At the DFT-PBEsol level, Hf4CP4 [I4/mmm] (-3.6% biaxial strain in the (001) plane) shows a strain normal to the (001) plane of 4.458 %.

At the DFT-PBEsol level, lutetium nickel borocarbide (LuNi<sub>2</sub>B<sub>2</sub>C) [I4/mmm, #139] ((001)-plane biaxial strain: +1.5%) shows a strain normal to the (001) plane of -1.479 %.

At the DFT-PBEsol level, Pb2HfNbO6 [P4/mmm] (-0.75% biaxial strain parallel to (001)) shows a strain normal to the (001) plane of 0.485 %.

According to DFT-PBEsol, Mg<sub>2</sub>HgSeTe<sub>2</sub> [I-4m2, #119] ((001)-plane biaxial strain: +3.6%) has a strain normal to the (001) plane of -6.184 %.